First-principles data

Formula, Symmetry, Case, Functional, V/N [Å³ per atom]
Mg2CdHgZn2Te6, P2, +1.2% biaxial strain in the (001) plane, PET-OMat-S (machine-learned potential), 30.2